First-principles data

At the r²SCAN on HSE06 geometries level, the Ge_P defect in zinc blende gallium monophosphide (F-43m, cubic) (charge 0, spin 1/2, about C1 symmetry, nucleus: P with 4 Ga at 2.36 to 2.39 Å, 3.8 Å from the atom with the most spin) (remark: sensitive to the k-mesh; the isotropic part lacks core polarization) shows a ³¹P isotropic hyperfine interaction a_iso of 43.5 MHz and an anisotropic part of the ³¹P hyperfine tensor, (A∥ − a_iso)/2 of 21.6 MHz.
According to PBEsol on HSE06 geometries, the (P_In + Si_In) complex in zinc blende indium monophosphide (charge +2, spin 1/2, about Cs symmetry, nucleus: P with 1 Si at 2.29 Å and 3 In at 2.62 Å, 3.78 Å from the atom with the most spin) (remark: the isotropic part lacks core polarization; in a test radical the isotropic part was over 25% off the all-electron value) has a ³¹P isotropic hyperfine interaction a_iso of 68.2 MHz and an anisotropic part of the ³¹P hyperfine tensor, (A∥ − a_iso)/2 of 8.67 MHz.